Simulation summary

GGA-PBEsol gives In2AlAsSb2 (P3m1, trigonal) a lattice parameter a of 4.410 angstrom, a unit cell dimension c of 10.87 angstrom, a density ρ of 5.216 g/cm3, a mean nearest-neighbour distance of 2.679 angstrom and a shortest interatomic distance d_min of 2.622 angstrom.